Simulation summary

formula  space group  functional  formation energy from the elements [eV/atom]
MgZnSiGeO6  R3, #146  MACE-MPA-0 (machine-learned potential)  -2.28